According to r²SCAN+rVV10, triclinic C16H12F2N2O2 (P-1, No. 2) has a ΔE_hull of 307 meV atom⁻¹, a cohesive energy of 5.18 eV atom⁻¹ and a mass per unit volume of 1.51 g/cm3.
At the r2SCAN level, Hf3In5 (Cmmm) shows a hafnium 5d occupation number per atom of 3.2, an occupied Hf 5d band center relative to the Fermi level of -1.91 eV, an indium 5s occupation number per atom of 1.0, an occupied In 5s band center relative to the Fermi level of -6.13 eV, an indium 5p occupation number per atom of 2.1 and an occupied In 5p band center relative to the Fermi level of -3.54 eV.
At the r2SCAN level, tetragonal ScTiAg4Al2 (P4/mmm, No. 123) shows a bulk elastic modulus of 115 GPa.
At the r2SCAN level, orthorhombic BaRhAl4 (Pmma, No. 51) shows a barium 5p occupation number per atom of 5.9, an occupied Ba 5p band center relative to the Fermi level of -13.54 eV, a rhodium 4d occupation number per atom of 8.5, an occupied Rh 4d band center relative to the Fermi level of -3.18 eV, an aluminum 3p occupation number per atom of 2.3 and an occupied Al 3p band center relative to the Fermi level of -3.04 eV.